Computed values

crystal & case & theory & remark & result \\
\hline
a free-standing (111) film of 6 cation layers cut from polar orthorhombic (Pca21) ZrO2 & polar axis c, 1×2 cell, with 2 × (OH⁻ added on the positive face and H⁺ added on the negative face), doped with 1 Si for Zr per 92 Å² cell, dopants in the middle layers & PBEsol on r²SCAN+rVV10 geometries & not checked against measurements & silicon doping energy ΔE for film + SiO2 (α-cristobalite) → doped film + ZrO$_2$ (monoclinic) 1.900 eV per Si \\
isolated slab with 6 metal-atom layers built from bulk P21/c Hf$_{0.5}$Zr$_{0.5}$O$_2$ in the (001) orientation & Hf and Zr in alternate planes, 2×1 cell, bare, doped with 1 Si for Hf per 53 Å² cell, dopants in the outermost cation layer at the face with the lower vacuum level before doping & r²SCAN+rVV10 & not checked against measurements; includes a lasting rearrangement of the host & silicon doping energy ΔE for film + SiO2 (α-cristobalite) → doped film + HfO$_2$ (monoclinic) -0.458 eV per Si; doping-induced change in the work function difference between faces (initially higher vacuum-level face minus initially lower) -0.78 eV \\